At the r2SCAN+rVV10 shifted to the HSE06 gap level, GeO (Pca21) shows a refractive index at 589 nm (along a) of 2.37, a refractive index at 589 nm (along b) of 2.35 and a refractive index at 589 nm (along c) of 2.36. In the lab, GeO (amorphous) shows a refractive index of 1.78.

According to r2SCAN shifted to the HSE06 gap + SOC, RbBi2(SeO3)F5 (P21/c) has a refractive index at 589 nm (at 23° from a) of 1.89, a refractive index at 589 nm (along b) of 1.97 and a refractive index at 589 nm (at 25° from c) of 1.98.

According to r2SCAN shifted to the HSE06 gap + SOC, YI3 (R-3) has a refractive index at 589 nm (across c) of 2.20 and a refractive index at 589 nm (along c) of 2.16.

According to r2SCAN+U shifted to the HSE06 gap, Fe2TiO4 (C2/c) has a refractive index at 589 nm (at 11° from c) of 2.35, a refractive index at 589 nm (at 55° from a) of 2.48 and a refractive index at 589 nm (along b) of 2.92.

According to r2SCAN+rVV10 shifted to the HSE06 gap, RbMg2PuCl8 (P-1) has a refractive index at 589 nm (at 31° from a) of 1.63, a refractive index at 589 nm (at 43° from c) of 1.64 and a refractive index at 589 nm (at 4° from b) of 1.65.

At the r2SCAN shifted to the HSE06 gap + SOC level, Ag3Bi3TiS8 (R-3m) shows a refractive index at 589 nm (across c) of 3.98 and a refractive index at 589 nm (along c) of 4.28.

At the r2SCAN+U shifted to the HSE06 gap level, HgCoV2O7 (C2) shows a refractive index at 589 nm (at 25° from a) of 2.21, a refractive index at 589 nm (along b) of 2.38 and a refractive index at 589 nm (at 39° from c) of 2.43.

At the r2SCAN+U+rVV10 shifted to the HSE06 gap level, K3AgMnCl6 (R-3c) shows a refractive index at 589 nm (across c) of 1.72 and a refractive index at 589 nm (along c) of 1.75.

At the r2SCAN+rVV10 shifted to the HSE06 gap level, (ClO2)BF4 (Cc) shows a refractive index at 589 nm (at 32° from c) of 1.48, a refractive index at 589 nm (at 42° from a) of 1.70 and a refractive index at 589 nm (along b) of 1.77.

According to r2SCAN+rVV10 shifted to the HSE06 gap, KCeSe2 (R-3m) has a refractive index at 589 nm (across c) of 2.18 and a refractive index at 589 nm (along c) of 2.05.

At the r2SCAN+rVV10 shifted to the HSE06 gap level, C13H13BrO4S (P-1) shows a refractive index at 589 nm (at 50° from b) of 1.61, a refractive index at 589 nm (at 31° from c) of 1.80 and a refractive index at 589 nm (at 24° from a) of 1.94.

At the r2SCAN shifted to the HSE06 gap level, NaBaNdGe3O9 (P212121) shows a refractive index at 589 nm (along a) of 1.78, a refractive index at 589 nm (along b) of 1.76 and a refractive index at 589 nm (along c) of 1.76.